{"formula": "YTi2Fe9", "sg": "R-3m, #166", "case": "neutral V_Fe (12-fold site), 36-atom cell", "xc": "r2SCAN", "remark": "doubtful", "density of states within about 0.4 eV of the Fermi level [states/eV per atom]": 0.585, "spin polarisation near the Fermi level [%]": -34.44, "net spin moment of the cell [μB]": 52.03, "largest spin moment on one atom [μB]": 2.724}
{"formula": "alpha-Ta2C", "sg": "P-3m1", "case": "Si substituting for C, 1 in 9", "xc": "PBEsol", "density of states within about 0.4 eV of the Fermi level [states/eV per atom]": 0.354}
{"formula": "AgZn2MnS4", "sg": "I-42m, #121", "case": "In_Zn, 1 in 8", "xc": "HSE06", "density of states within about 0.4 eV of the Fermi level [states/eV per atom]": 0.221, "spin polarisation near the Fermi level [%]": 96.15, "net spin moment of the cell [μB]": 17, "largest spin moment on one atom [μB]": 4.317}
{"formula": "fluorite-type PtSn2", "sg": "Fm-3m", "case": "Co substituting for Pt, 1 in 8", "xc": "HISS", "remark": "doubtful", "density of states within about 0.4 eV of the Fermi level [states/eV per atom]": 0.231}
{"formula": "HfVS2Se2", "case": "neutral S vacancy (next to 1 Hf and 2 V) in a sheet, 36-atom cell", "xc": "HSE06", "density of states within about 0.4 eV of the Fermi level [states/eV per atom]": 0.039, "spin polarisation near the Fermi level [%]": 75.82, "net spin moment of the cell [μB]": 8, "largest spin moment on one atom [μB]": 1.485}
{"formula": "beta-molybdenum digermanide", "case": "Sb_Ge, 1 in 18", "xc": "vdW-DF3-opt1", "density of states within about 0.4 eV of the Fermi level [states/eV per atom]": 0.276}
{"formula": "HfZrCu2Sn4", "sg": "P4mm, #99", "case": "neutral V_Zr, 32-atom cell", "xc": "r2SCAN", "density of states within about 0.4 eV of the Fermi level [states/eV per atom]": 0.406}
{"formula": "YIrBi", "sg": "P31m, #157", "xc": "r2SCAN", "density of states within about 0.4 eV of the Fermi level [states/eV per atom]": 0.452}
{"formula": "Si7C5Ge2", "sg": "I-4m2, #119", "xc": "PBEsol", "density of states within about 0.4 eV of the Fermi level [states/eV per atom]": 0.194}
{"formula": "NbW3S2Se6", "sg": "Imm2, #44", "xc": "r²SCAN+rVV10", "density of states within about 0.4 eV of the Fermi level [states/eV per atom]": 0.326}
{"formula": "Ca4AgAu3Pb8", "sg": "I-42m, #121", "xc": "HSE06", "density of states within about 0.4 eV of the Fermi level [states/eV per atom]": 0.395}
{"formula": "HfNb2Mo8", "sg": "C2/m, #12", "xc": "rev-vdW-DF2", "density of states within about 0.4 eV of the Fermi level [states/eV per atom]": 0.601}
{"formula": "Ir3Co5", "sg": "I4/mmm, #139", "xc": "r²SCAN+rVV10", "density of states within about 0.4 eV of the Fermi level [states/eV per atom]": 1.018, "spin polarisation near the Fermi level [%]": -39.47, "largest spin moment on one atom [μB]": 2.086}
{"formula": "AgSb", "sg": "P21/m", "xc": "HSEsol", "density of states within about 0.4 eV of the Fermi level [states/eV per atom]": 0.361}
{"formula": "ScIr2As2", "sg": "Fmmm, #69", "xc": "M11-L", "density of states within about 0.4 eV of the Fermi level [states/eV per atom]": 0.562}
{"formula": "Sc4SbTe3", "sg": "I4/mmm, #139", "case": "neutral V_Te (site 1 of 2), 32-atom cell", "xc": "PBEsol", "density of states within about 0.4 eV of the Fermi level [states/eV per atom]": 0.677}
{"formula": "Fe6ZnInN2", "sg": "Fm-3m", "xc": "HSE06", "density of states within about 0.4 eV of the Fermi level [states/eV per atom]": 0.276, "spin polarisation near the Fermi level [%]": -64.22, "largest spin moment on one atom [μB]": 2.420}
{"formula": "BaAlGe", "sg": "P63/mmc, #194", "case": "neutral V_Ge, 48-atom cell", "xc": "r2SCAN", "density of states within about 0.4 eV of the Fermi level [states/eV per atom]": 0.494}
{"formula": "BaRh2SnAs", "sg": "I4mm, #107", "case": "Sb_As, 1 in 5", "xc": "PBEsol", "density of states within about 0.4 eV of the Fermi level [states/eV per atom]": 0.522}
{"formula": "CaMgAl4", "sg": "F-43m, #216", "case": "Cd_Al, 6.25% Cd", "xc": "PBEsol", "density of states within about 0.4 eV of the Fermi level [states/eV per atom]": 0.523}
{"formula": "Sc5P4O", "sg": "I4, #79", "xc": "LDA", "density of states within about 0.4 eV of the Fermi level [states/eV per atom]": 0.221}
{"formula": "Ca2YAu3", "sg": "Cmmm, #65", "case": "neutral Y_Ca, 24-atom cell", "xc": "HSE06", "density of states within about 0.4 eV of the Fermi level [states/eV per atom]": 0.506}
{"formula": "A15 V3Al", "case": "Li_Al, 1 in 8", "xc": "r²SCAN+rVV10", "density of states within about 0.4 eV of the Fermi level [states/eV per atom]": 1.212, "spin polarisation near the Fermi level [%]": -8.62, "net spin moment of the cell [μB]": 14.19, "largest spin moment on one atom [μB]": 0.528}
{"formula": "V5S4", "sg": "I4/m", "case": "Ru substituting for V (7-fold site), 6.67% Ru", "xc": "optPBE-vdW", "density of states within about 0.4 eV of the Fermi level [states/eV per atom]": 0.659}